{"formula": "InGaZnO4", "sg": "P2/m", "case": "defect pair of a missing indium atom and tungsten on the indium site (v_In–W_In), Ga and Zn ordered in rows, charge 0, on the In site with 6 O at 2.15 to 2.21 Å and the In site with 6 O at 2.17 to 2.23 Å, atom: In with 6 O at 2.06 to 2.43 Å, 3.3 Å from the defect", "xc": "PBEsol ΔSCF on r2SCAN geometries", "remark": "such values missed their lab check, which had only other elements", "core-level In 3d binding-energy shift (relative to the same site in the perfect crystal) [eV]": 0.36, "core-level In 3d binding-energy shift (relative to the mean over In's sites in the perfect crystal) [eV]": 0.38}